(11-20) hexagonal dicobalt germanide surface
functional: r²SCAN
remark: perhaps lowered by a distortion
surface energy γ: 1.4 J m⁻²